Computed values

Task: estimate the transition-state theory on ωB97M-V//r²SCAN+rVV10 result for the reaction O-[C4H12NSi]* + HfI4 → O-HfI3* + [C4H12NSi]I at a full inhibitor layer of bis(dimethylamino)dimethylsilane (bound by SiMe2(NMe2)2 + H* → SiC4H12N* + C2H7N; 1.7 per nm²), less one molecule per cell, on amorphous HfO₂ with 6.7 OH/nm² (in-plane cell area 1.19 nm², pressure of the gas 10 Pa) (remark: not checked against measurements; one patch of a glass that a learned potential made; with estimated vibrations).
Answer: lg(r_net / s⁻¹) per site, competing pathways excluded, T = 250 °C -1.3 and lg(r_net / s⁻¹) per site, competing pathways excluded, T = 350 °C -1.0